First-principles data

Crystal  Space group  Case  Theory  Remark  Substitution energy [eV]
6R-TaSe2  R3m  Na substituting for Ta (site 1 of 2), 1 in 8  PET-MAD-S 1.6 (machine-learned potential)  doubtful: it includes the strain energy of another functional's geometry  1.9